{"formula": "bare Ru(0001) versus β-Si3N4(0001) with 6.0 OH and 6.0 NH per nm²", "case": "initial uptake of tricarbonyl(trimethylenemethane)ruthenium after the inhibitor bis(dimethylamino)dimethylsilane (100 Pa; a layer with a one-molecule gap in each cell wherever it stays), precursor at 10 Pa", "xc": "transition-state theory on optB88-vdW//r²SCAN+rVV10 (no better than guessing on published processes)", "remark": "r2SCAN+rVV10 missed its lab check on sticking probabilities; first steps on ideal surfaces, not a film's selectivity; the limits are for a further step that takes 1 s or no time; the slab has a lower form; this approach missed its lab check on selectivity; uptake on Ru(0001) may be too high", "lower bound on log10 of the Ru(0001):hydroxylated Si3N4 uptake-rate ratio at 250 °C": 10.0, "upper end of the estimated range of log10 of the Ru(0001) versus hydroxylated Si3N4 uptake-rate ratio at 250 °C": 11.3}